Computed values

| compound | symmetry | case | functional | result |
|---|---|---|---|---|
| intermetallic CoNi<sub>3</sub>Al<sub>4</sub> | P4/mmm | - | r2SCAN+rVV10 | average DOS within approximately ±0.4 eV of the Fermi level 0.378 states/eV per atom; spin polarisation of the electronic states near the Fermi level -1.34 %; maximum local spin moment 1.031 μ_B |
| intermetallic Y<sub>2</sub>ZnAl | Amm2 | - | DFT-HSE06 | average DOS within approximately ±0.4 eV of the Fermi level 0.697 states/eV per atom |
| Ti<sub>7</sub>C<sub>2</sub>N<sub>5</sub> | R-3m | - | DFT-PBEsol | average DOS within approximately ±0.4 eV of the Fermi level 0.354 states/eV per atom |
| Ba<sub>2</sub>Pt<sub>6</sub>SnGe (barium platinum tin germanide) | C2/m | Pt<sub>i</sub><sup>0</sup> defect, 30 atoms per supercell | DFT-HSE06 | average DOS within approximately ±0.4 eV of the Fermi level 0.296 states/eV per atom |
| Al4Hf2NbC6 | R-3m | - | r2SCAN+SOC | average DOS within approximately ±0.4 eV of the Fermi level 0.174 states/eV per atom |
| intermetallic Rh<sub>3</sub>Co<sub>7</sub> | P-6m2 | Zn<sub>Co</sub> defect (site 3 of 4), 4.76% Zn-doped | DFT-PBEsol | average DOS within approximately ±0.4 eV of the Fermi level 1.145 states/eV per atom; spin polarisation of the electronic states near the Fermi level -20.19 %; total magnetization of the cell 38.66 μ_B; maximum local spin moment 1.814 μ_B |
| Cu2HgSnSe3Te | Cm | neutral Sn vacancy, 32-atom cell | OFR2 | average DOS within approximately ±0.4 eV of the Fermi level 0.499 states/eV per atom |
| HfZr3C2N2 | Pmm2 | - | OFR2 | average DOS within approximately ±0.4 eV of the Fermi level 0.238 states/eV per atom |
| intermetallic RuRh<sub>4</sub>Pt<sub>7</sub> | P-3m1 | Pd<sub>Rh</sub> defect (site 1 of 2), 25% Pd-doped | TASK | average DOS within approximately ±0.4 eV of the Fermi level 1.416 states/eV per atom |
| Mg3RhPd2Ga3 | P-62m | Sn substituting for Mg, 1 in 9 | DFT-r2SCAN | average DOS within approximately ±0.4 eV of the Fermi level 0.362 states/eV per atom |
| Ca<sub>2</sub>Cu<sub>4</sub>AlGe<sub>3</sub> (calcium copper aluminum germanide) | P-4m2 | V<sub>Cu</sub><sup>0</sup> defect (site 3 of 3), 30 atoms per supercell | DFT-PBEsol | average DOS within approximately ±0.4 eV of the Fermi level 0.415 states/eV per atom |
| intermetallic WFeIr<sub>6</sub> | P4/mmm | - | SOGGA | average DOS within approximately ±0.4 eV of the Fermi level 0.716 states/eV per atom; maximum local spin moment 2.901 μ_B |
| intermetallic Mg<sub>6</sub>CoSn<sub>2</sub> | P-62m | Sn<sub>Mg</sub><sup>0</sup> defect (13-fold site), 27 atoms per supercell | DFT-r2SCAN | average DOS within approximately ±0.4 eV of the Fermi level 0.333 states/eV per atom; spin polarisation of the electronic states near the Fermi level 1.97 %; maximum local spin moment 1.345 μ_B |
| intermetallic Ca<sub>4</sub>RhPd<sub>3</sub> | P4/mmm | V<sub>Pd</sub><sup>0</sup> defect (site 3 of 3), 32 atoms per supercell | DFT-HSE06 | average DOS within approximately ±0.4 eV of the Fermi level 0.320 states/eV per atom |
| Ba2SrV3O9 | P-3m1 | - | rVV10 | average DOS within approximately ±0.4 eV of the Fermi level 0.383 states/eV per atom |
| intermetallic Ta<sub>8</sub>Nb | I4/mmm | Nb<sub>Ta</sub><sup>0</sup> defect (next to 8 Ta), 27 atoms per supercell | DFT-PBEsol | average DOS within approximately ±0.4 eV of the Fermi level 1.318 states/eV per atom |
| Co4GaAl3 | Pmmm | neutral Co vacancy (next to 4 Al and 4 Ga), 32-atom cell | DFT (LDA) | average DOS within approximately ±0.4 eV of the Fermi level 0.473 states/eV per atom |
| TaSn<sub>2</sub>S<sub>4</sub>Se<sub>2</sub> | C2/m | Se<sub>i</sub><sup>0</sup> defect, 27 atoms per supercell | HISS | average DOS within approximately ±0.4 eV of the Fermi level 0.163 states/eV per atom |
| CaPt<sub>3</sub>P (calcium platinum phosphide) | I4mm | - | DFT-PBEsol | average DOS within approximately ±0.4 eV of the Fermi level 0.470 states/eV per atom |
| intermetallic IrSn | P-3m1 | Lu<sub>Ir</sub> defect, 1-in-18 replacement | HSE12 | average DOS within approximately ±0.4 eV of the Fermi level 0.295 states/eV per atom |
| intermetallic SrCa<sub>3</sub>Zn | Cm | V<sub>Ca</sub><sup>0</sup> defect (site 3 of 6), 30 atoms per supercell | DFT-PBEsol | average DOS within approximately ±0.4 eV of the Fermi level 1.172 states/eV per atom |
| InAl5N5As | P3m1 | C substituting for N (site 1 of 5), 1 in 15 | DFT-r2SCAN | average DOS within approximately ±0.4 eV of the Fermi level 0.059 states/eV per atom |
| Ag<sub>4</sub>TeSe<sub>2</sub>S<sub>3</sub> | C2/m | - | DFT-PBEsol | average DOS within approximately ±0.4 eV of the Fermi level 0.459 states/eV per atom |
| TaMoS<sub>4</sub> (tantalum molybdenum sulfide) | Pc | - | r2SCAN+SOC | average DOS within approximately ±0.4 eV of the Fermi level 0.432 states/eV per atom |